DFT results

[r2SCAN on HSE06 geometries] θ-Al2O3, F_{O}–F_{O} center, charge -1, spin 1/2, on the O site with 3 Al at a mean 1.83 Å and the O site with 3 Al at a mean 1.79 Å, about C1 symmetry, nucleus: Al with 5 O at 1.88 to 2.04 Å, 2.86 Å from the atom with the most spin (remark: the isotropic part lacks core polarization): isotropic ²⁷Al hyperfine coupling a = 560 MHz, axial ²⁷Al hyperfine coupling b (A∥ = a + 2b) = 20.8 MHz
[PBEsol on HSE06 geometries] wurtzite AlN (space group P63mc, #186), Sc_{Al}–Ge_{Al} center, charge 0, spin 1/2, about C1 symmetry, nucleus: Al with 4 N at 1.88 to 1.90 Å, 5.23 Å from the atom with the most spin (remark: this charge is never the stable one; rough, as it's sensitive to the k-mesh; the isotropic part lacks core polarization): isotropic ²⁷Al hyperfine coupling a = 21.0 MHz, axial ²⁷Al hyperfine coupling b (A∥ = a + 2b) = 0.55 MHz